Computed values

crystal; space group; system; method; remark; result
amorphous ternary oxide containing indium and zinc in a mole ratio of 1 to 2; -; "O atom (bonded to 2 In and 2 Zn; 3.29 Å from the defect) at an O vacancy with one H 2.6 Å away (charge -1; as H on metal; the missing O was bonded to 2 In and 1 Zn; the metals nearest to the vacant site are Zn at 1.7 Å, In at 1.7 Å, In at 1.9 Å, In at 3.2 Å and Zn at 3.7 Å)"; r²SCAN; "such values missed their lab check; a learned potential made the glass; metals trap two of the electrons, and in HSE06 such forms are almost never as stable as charge +1"; "¹⁷O quadrupolar coupling constant C_Q 1.25 MHz; asymmetry ηQ of the quadrupole coupling tensor 0.79"
reaction Mo(CH2CHCH2)Cp(CO)2* + H* → MoCp(CO)2* + CH3CHCH2* on Mo(111); -; -; harmonic transition-state theory on optB88-vdW//rev-vdW-DF2; "the same calculation in rev-vdW-DF2 missed its lab check on barriers; the saddle is only one stage's, and another may be higher; the barrier may be far too high, as the path may not begin at the reactant's lowest pose; DFT didn't follow the whole path"; "log10 of the forward reaction rate per site in s⁻¹ at unit coverages and 200 °C -0.8; log10 of the forward reaction rate per site in s⁻¹ at unit coverages and 300 °C 1.7; log10 of the forward reaction rate per site in s⁻¹ at unit coverages and 400 °C 3.5; log10 of the reverse rate coefficient in s⁻¹ per surface site at 300 °C, for unit coverages of the reacting species -0.7"
amorphous multicomponent oxide with In, Ga and Zn cations in a mole ratio of 1:4:1; -; "O atom (bonded to 1 In and 2 Ga; 2.94 Å from the defect) at interstitial H (charge -1; as a hydroxyl; nearest metals Ga at 2.4 Å, Ga at 2.7 Å, In at 2.8 Å, In at 3.0 Å and Ga at 3.1 Å)"; HSE06 on r²SCAN geometries; "such values missed their lab check; a learned potential made the glass; metals trap two of the electrons, and in HSE06 such forms are almost never as stable as charge +1"; ¹⁷O quadrupolar coupling constant C_Q -4.60 MHz
amorphous In-Zn oxide (In:Zn = 1:1); -; "Zn atom (bonded to 5 O; to 4 O without the defect; 2.77 Å from the defect) at interstitial H (charge -1; as a hydroxyl; nearest metals Zn at 2.4 Å, Zn at 2.5 Å, Zn at 2.6 Å, Zn at 2.8 Å and In at 3.3 Å)"; r²SCAN; "such values missed their lab check; a learned potential made the glass; it may ionize in a larger cell; metals trap two of the electrons, and in HSE06 such forms are almost never as stable as charge +1"; "nuclear quadrupole coupling constant C_Q of ⁶⁷Zn -23.3 MHz; asymmetry ηQ of the quadrupole coupling tensor 0.80"
monoclinic zirconia; P2_1/c, #14; nearest-neighbor V_O–Nb_Zr pair, charge 0, spin 1/2, on the O site with 4 Zr at a mean 2.21 Å, about C1 symmetry, nucleus: Zr with 6 O at 2.07 to 2.22 Å, 3.39 Å from the atom with the most spin; HSE06; not checked against measurements; "⁹¹Zr quadrupole coupling constant CQ -41.2 MHz; asymmetry of the EFG tensor 0.77"
reaction CoCp(CO)2* → Co(CO)2* + (Cp)* on Co/Si-terminated CoSi(100) precovered with 1.9 (Cp) per nm²; -; cell cross-section 1.56 nm^2; harmonic transition-state theory on rev-vdW-DF2; "this method missed its lab check on clean surfaces' barriers; the barrier may be far too high, as the path may not begin at the reactant's lowest pose; may be too fast, as any rise to the separated fragments isn't counted"; log₁₀ of the reaction probability per gas-surface collision at 300 °C, without blocking by the layer 0.0
Si monovacancy near the interface between SiO2 and Si(111); -; Si side of interface 2, 3.8 Å in, site bound to 4 Si; TASK; "one site in one model; a nearby site is lower; a lower state of another sort isn't counted; includes a wider rearrangement of the stack; the defect moves or rebonds away from this site; the same calculation in HSE06 missed its lab check"; "effective correlation energy U for defect charge q = 0 0.89 eV; effective correlation energy U for defect charge q = -1 0.20 eV"
interstitial H near the interface of HfSiO4 on Si(001); -; 3.7 Å into the Si from interface 1, the upper (001) face of Si against HfSiO4, bonded to 2 Si at charge +1, bonded to 1 Si at charge -1; TASK; "one site in one model; shallow levels aren't counted; its depth differs with its charge"; "thermodynamically stable charge state with the Fermi level at the Si valence band maximum 1 e; q at EF = E_CBM of Si -1 e"
ordered Ga0.5Al0.5Sb; P-4m2, #115; Er_Al, ordered phase of the alloy; r²SCAN+rVV10 with HSE06 band edges; -; single stable charge state of the dopant 0.00 e
the gas-phase dissociative electron attachment e⁻ + Ta(NEt)I3 → TaI3 + NEt⁻; -; -; CCSD(T)//ωB97X-D3(BJ); "not checked against measurements; a ground state's spin is unsure; spin-contaminated"; minimum energy thermochemically required for the reaction at 0 K 6.27 eV
AuAl2; Fm-3m; He trapped at a vacancy of Al, He next to 7 Al and 6 Au; r²SCAN; rough, from a coarse k-mesh; relaxation volume 1.1 Å^3
c-boron nitride; -; Si_i, q = +2, defect density 1×10²⁰ cm⁻³, without phonon-carrier scattering; HSE06 (partly with r²SCAN force constants) + T-matrix and Boltzmann transport; "the same calculation in r2SCAN missed its lab check on dopants that give free carriers; the defect's scattering is probably a little low; from a small supercell, whose images affect the defect strongly"; "average rate of phonon scattering by defects at 3 THz from bond-stiffness changes alone 7.8 ns⁻¹; average rate of phonon scattering by defects at 4 THz from bond-stiffness changes alone 75 ns⁻¹; average rate of phonon scattering by defects at 6 THz from bond-stiffness changes alone 320 ns⁻¹; average rate of phonon scattering by defects at 8 THz from bond-stiffness changes alone 210 ns⁻¹; average rate of phonon scattering by defects at 12 THz from bond-stiffness changes alone 130 ns⁻¹; average rate of phonon scattering by defects at 16 THz from bond-stiffness changes alone 180 ns⁻¹"
Li at an W site in a-W39Si23N38; -; sample mean, one value per site; RPBE on r²SCAN geometries; "not checked against measurements; a learned potential made the glass; some hops differ from the host atom's; sites were chosen for an easy hop of the host's atom"; "E_bind to an adjacent W vacancy (> 0 for attraction) -0.02 eV; vacancy-hop activation energy relative to W self-diffusion (migration barrier difference minus binding energy) -1.20 eV"
H-terminated Ge(100)-(2×1) (one H per dimer atom); -; "surface Ge atom (bonded to 3 Ge, and to Ta of the adsorbate; 0.3 Å above the adsorbate-free surface's top heavy atom) beside the adsorbed product of the step Ge-H* + Ta(NMe2)5 → Ge-Ta(NMe2)4* + HNMe2, adsorbed at an areal density of 0.78/nm²"; r²SCAN ΔSCF on r²SCAN+rVV10 geometries; "its lab check passed, but had no case like this; a 3p hole stands in for the 3d one; the product may have lower forms"; "Ge 3d5/2 BE (vs. E_vac of the adsorbate-free surface, one-point calibration to experiment) 33.24 eV; Ge 3d5/2 chemical shift referenced to the substrate's own Ge 3d5/2 line -0.42 eV; Ge 3d5/2 BE shift from the substrate line (initial-state part only) -0.46 eV; final-state contribution to the Ge 3d5/2 core-level shift relative to the substrate peak 0.04 eV"
single Al adatom at an In-substituted A-type step of Al(111), with every second edge atom replaced by In; -; -; PBEsol; "the adatom is metastable, as it's lower once it enters or rearranges the surface; the added element's arrangement is assumed"; energy at the lower step edge relative to the terrace -0.596 eV
amorphous ternary oxide containing indium and gallium in a mole ratio of 1 to 2; -; "O atom (bonded to 1 In and 2 Ga; 3.13 Å from the defect) at an O vacancy (charge +2; the missing O was bonded to 3 In and 1 Ga; nearest metals Ga at 2.3 Å, In at 2.3 Å, In at 2.4 Å, In at 2.7 Å and Ga at 2.9 Å)"; HSE06 on r²SCAN geometries; "such values missed their lab check; a learned potential made the glass"; ¹⁷O quadrupolar coupling constant C_Q -3.25 MHz
tungsten; Im-3m, #229; randomly placed Cu atoms on W sites, mean over directions with stationary atoms, 3.0 defects for every 100 sites of the host lattice; r²SCAN + Kubo-Greenwood on PBEsol geometries; spin-orbit coupling, which is left out, would probably raise it; "residual resistivity ρ0 23.5 μΩ cm; residual resistivity per unit defect concentration 7.8 μΩ cm per % of sites"
W at the coincidence interface of Ir(111) with bcc Ta(110); -; one solute atom per 0.77 nm², matched at 6:5 surface cells, rotated by 19.5°, Ta strained by 0.8% and -1.3%; PBEsol; "the same calculation in r2SCAN missed its lab check; an idealized interface, with no sites tried inside the Ta; the conductor would break within itself first"; Rice-Wang change in work of separation per solute atom, solute on the Ta fracture surface (negative if embrittling) 3.11 eV
cubic yttrium oxide; -; nearest-neighbor V_Y–N_O pair, q = +2, 6-fold coordinated Y site, host Y–O bond lengths 2.25–2.33 Å; r²SCAN; -; "Bader charge of one Y atom 4.1 Å from the defect center 2.21 e; Bader charge of one O atom 5.3 Å from the defect center -1.44 e"
amorphous InGaZnO4 of low density (4.75 g/cm³); -; "In atom (bonded to 6 O; 3.69 Å from the defect) at an O vacancy (charge +2; the missing O was bonded to 3 In and 1 Ga; nearest metals In at 2.0 Å, In at 2.2 Å, Ga at 2.4 Å, In at 2.8 Å and Zn at 3.6 Å)"; LAK on r²SCAN geometries; "such values missed their lab check, which had only other elements; a learned potential made the glass; includes a lasting rearrangement of the glass"; ¹¹⁵In NMR quadrupolar coupling parameter C_Q -241 MHz
(2×2)-O/Ru(0001) (0.25 ML, hcp hollow); -; "C atom (in C8H20N2Si; bonded to 3 H and C; C-C 1.53 Å; one of 5 alike) of reacted SiH2(NHtBu)2 (split into C8H20N2Si (on O and Ru) and 2 × H (on Ru)), adsorbed at an areal density of 0.57/nm²"; r²SCAN+rVV10; other products may be lower; "C–H bond length 1.09 Å; z coordinate relative to the highest non-hydrogen atom of the slab without adsorbate 3.2 Å"
4H-silicon carbide; P6_3mc, #186; C vacancy complexed with substitutional vanadium on the Si site, on the C h site and the Si h site, net spin polarization 2 μB in the +1 charge state and 1 μB in the 0 charge state; HISS; the spin is unsure; "offset ΔQ of the potential energy curve minima for charge states +1 and 0 1.58 amu^½ Å; maximum atomic displacement between charge states +1 and 0 0.14 Å"
intermediate of the gas-phase addition Ta((CH3)3CN)(N(CH3)2)3 + SiH2Cl2 → Ta(SiH2ClNC(CH3)3)(N(CH3)2)3Cl; -; spin multiplicity 1, containing both the breaking and the forming bonds; ωB97X-D3(BJ); -; "entropy with respect to the infinitely separated reactants (298 K, 1 bar) -200.6 J/(mol K); sum of Hirshfeld charges on the atoms of the first reactant 0.26 e"
aminated monoclinic HfO2(001) with 3.8 bridging NH2 and 3.8 bridging OH per nm²; -; recoil ejection of H from the surface, one trajectory with 6.002 eV imparted along the outward normal to H lying 1.39 Å below the uppermost atom and held to the surface by 1 H-O bond, 1.06 nm² surface cell at 0 K; r²SCAN molecular dynamics; -; upward displacement of the H atom at 40.21 fs 3.51 Å
CH2* + O* → CH* + OH* on Rh(100); -; -; harmonic transition-state theory on r²SCAN+rVV10//rev-vdW-DF2; the same calculation in rev-vdW-DF2 missed its lab check on barriers; "log10 of the forward reaction rate per site in s⁻¹ at unit coverages and 200 °C 2.1; log10 of the forward reaction rate per site in s⁻¹ at unit coverages and 300 °C 3.9; log10 of the forward reaction rate per site in s⁻¹ at unit coverages and 400 °C 5.2; log10 of the reverse rate coefficient in s⁻¹ per surface site at 300 °C, for unit coverages of the reacting species -2.0"
Pt(111)/w-Al0.67Sc0.33N(0001)/Pt(111) capacitor in short circuit; -; 8 cation planes thick, ordered alloy with zigzag chains of the rarer cation, fcc Pt strained to fit the film, abrupt single-domain model, with Mo in place of the metal of the electrode's first plane at its top interface, polarized toward the top interface, at the interface that the polarization points toward; r²SCAN+rVV10; "not checked against measurements; an electrode reconstructed"; "film–electrode spacing, measured from the outermost cations to the first electrode plane 2.60 Å; interface-plane rumpling on the electrode side 0.23 Å; areal Bader charge density of the nearer half of the electrode -2.20 e/nm²; ⟨q_Bader⟩ of the film's outermost N atoms -2.22 e; max. height of film N above the film's terminating cation layer -0.47 Å"
anatase TiO2(001) hydroxylated to 4.7 terminal OH groups/nm²; -; "surface O atom (bonded to Ti, and to Ti of the adsorbate; 0.4 Å below the adsorbate-free surface's top heavy atom) beside the adsorbed product of the step O-H* + TiI4 → O-TiI3* + HI, adsorbed at an areal density of 0.78/nm²"; r²SCAN on r²SCAN+rVV10 geometries; "the real surface's full reconstruction is left out; the product may have lower forms"; "ground-state q_Bader(O) -1.09 e; q_Bader(O) with the core hole (hole charge included) -0.71 e"
Cu2Al3; P-3m1; free-standing 2.91 nm thick (10-10) film, 25 atomic layers, both faces Al-terminated, 300 K, current along [0001]; r²SCAN; not checked against measurements; "ballistic-limit G/W 13.3 G₀/nm; ballistic Landauer conductance per cross-sectional area G/A 0.354 ×10¹⁵ S/m²; ballistic G/A as a fraction of the bulk value 0.666; conductivity relative to bulk at the same constant relaxation time 0.409"
H3PO4-induced splitting of Si(OH)3-N(CH3)SiH3 (SiCN model cluster) at its Si–N bond under aqueous conditions; -; 3 additional explicit water molecules, 1 M etchant, associative mechanism; LC-ωPBE-D3(BJ)/SMD//B3LYP-D4; "this method missed its lab check; a structure keeps a stray imaginary mode"; ΔG(isolated reactants → transition state 2) for cleavage of the Si–N bond at 25 °C 12.9 kJ/mol
clean copper (110) surface; -; ordered monolayer of the phosphonic acid C6H7O3P (R-PO(OH)2 → RPO3H* + ½ H2, R = phenyl), coverage 3.72 molecules nm⁻², 1 per surface cell; BEEF-vdW on rev-vdW-DF2 geometries; not checked against measurements; work function of the unfunctionalized surface 4.66 eV
MgAl2O4 spinel; Fd-3m; P on Mg's site; r²SCAN with HSE06 band edges; "an unsure finite-size correction; the host's gap may be too narrow"; "E(+1/+3) - E_VBM 4.45 eV; E_CBM - E(+1/+3) 2.73 eV"
RhSi; Pnma; Ta migration by the vacancy mechanism, on Rh's site, paired with a vacancy of Rh, axes b < a < c; PBEsol on r²SCAN geometries; "not checked against measurements; an upper bound; activation energies built on it missed their lab check"; "migration barrier Em (∥ [010]) 2.87 eV; upper bound on the migration barrier within the (001) plane 3.15 eV; upper bound on the 3D migration barrier 3.49 eV; maximum saddle-point energy of the dopant-moving jumps, with the lowest dopant–vacancy pair as zero 2.09 eV"